First-principles data

rhombohedral Co3IrSb4TeSe3 (R3, no. 146) by GGA-PBEsol => transverse speed of sound in a polycrystal 3.024 km/s, elastic Debye temperature 376.9 K
rhombohedral TiMoC (R-3m, no. 166), constrained to the TiNbC lattice by GGA-PBEsol => resistivity times mean free path, ρλ (along c) 21.18 10⁻¹⁶ Ω m²
PtCu2Al (F-43m) by AM05 => density of states within about 0.2 eV of the Fermi level 0.320 states/eV per atom, mean Fermi velocity 10.05 10⁵ m/s
cubic K2OsZnC6N6 (Fm-3m, no. 225) by GGA-PBEsol => median energy of the optical transitions 7.597 eV
cubic BaScO3 (Pm-3m, no. 221) by HSE03+SOC => calculated band gap 0.0 eV
orthorhombic Ba5Se4Te (Immm, no. 71) by HLE16 => mean electronic relative permittivity 4.263, long-wavelength refractive index (mean over directions) 2.065
Al4Se3S3 (Cm) by r2SCAN0 => calculated band gap 3.3 eV
monoclinic Cs2SnCl4Br2 (C2/m, no. 12) by GGA-PBEsol => static dielectric constant 7